Calculated properties

r2SCAN+U gives CdNiF₆ (P312) (temperature: 300) a phonon thermal conductivity κph in the direction where it is highest, from the Boltzmann equation with r2SCAN at 300 K of 3.66 W/(m·K), a lattice thermal conductivity along the least conductive direction at 300 K (BTE, r2SCAN) of 1.88 W/(m·K), a r2SCAN Boltzmann-transport lattice thermal conductivity anisotropy (highest/lowest direction) at 300 K of 1.95, a direction-averaged phonon thermal conductivity of the isotopically pure crystal at 300 K from the Boltzmann transport equation with r2SCAN of 2.48 W/(m·K), a r2SCAN average phonon linewidth-to-frequency ratio at 300 K of 5.1 % and a phonon mean free path at which the normalized cumulative κL reaches 0.5 (BTE with r2SCAN, T = 300 K) of 10.3 nm.
r²SCAN predicts that ordered Ga₀.₅Al₀.₅Sb (P4̄m2) has a formation energy from the elements of -0.24 eV atom⁻¹.
r²SCAN predicts that ThNbN₃ (R3c) has a low-frequency dielectric constant of 99.6.
GGA-PBEsol gives Mg2Ag2In (R3m) a modulus of rigidity of 19 GPa and an elastic modulus (E) of 52 GPa.
r2SCAN+rVV10 gives Ca₃Au₅P₄ (R3̄m) a net magnetization of 0.00 μB per atom.
r2SCAN, for the best-conducting or the mean polarisation predicts that Sr₂MgAl₃ (R3̄m) has a lowest plasmon energy (best-conducting or mean polarization) of 11.76 eV.
r²SCAN gives Li₂ZrTeO₆ (R3̄) a mass density of 5.04 g/cc and a cohesive energy per atom of 5.11 eV atom⁻¹.
r2SCAN+rVV10 predicts that In₃Te₄I (Cm) has a mass density of 5.49 g/cc, a signed distance to the hull of all other phases (positive above) of 8 meV atom⁻¹ and a cohesive energy per atom of 2.88 eV atom⁻¹.
r²SCAN predicts that Sc₂RuHg (P4/mmm) has an imaginary part of the interband dielectric function averaged over 800–2500 nm of 15.4, an average 700–1350 nm optical absorption per particle volume for a small spherical nanoparticle in water of 6.8 μm² per μm³ and an average 400–700 nm optical absorption per particle volume for a small spherical nanoparticle in water of 16.4 μm² per μm³.
r²SCAN predicts that PaGa₃ (Pm3̄m) has a formation energy from the elements of -0.38 eV atom⁻¹.
r²SCAN predicts that Ba₂SnSbO₆ (Fm3̄m) has a mass density of 6.90 g/cc, a signed distance to the hull of all other phases (positive above) of 57 meV atom⁻¹, a cohesive energy per atom of 5.00 eV atom⁻¹ and a DOS at the Fermi level of 0.08 per eV per atom.
GGA-PBEsol predicts that CaIn₅Sn₂ (I4/mmm) has a logarithmic average phonon frequency ω_log of 6.6 meV, a defect-free London length λL of 41 nm, a clean-limit coherence length of 129 nm, a superconducting gap anisotropy on the Fermi surface of 24 % and a λ⟨ω²⟩ of 75 meV².
HSE06 predicts that ScTeCl (Cccm) has a calculated lowest direct bandgap of 1.40 eV.
r²SCAN gives GeSi₂Se₆ (P1) a formation energy from the elements of -0.43 eV atom⁻¹.
r²SCAN gives CaSnN₂ (R3̄m) (temperature: 300, carriers: holes, doping: 19) a fraction of hole scattering due to polar phonons in the pure crystal at 300 K of 78 %, a hole deformation potential of 3.0 eV and a high-frequency dielectric constant ε∞ used in the AMSET calculation of 6.6.
HSE06 predicts that TlICl₂ (R3̄m) has a calculated lowest direct bandgap of 3.08 eV.